First-principles data

At the r²SCAN level, Be32Se31S (space group P-43m) shows a ΔHf of -0.95 eV atom⁻¹.